Li2PbSiO4 in I-42m
functional: r2SCAN meta-GGA
volume: 11.5 Å³ per atom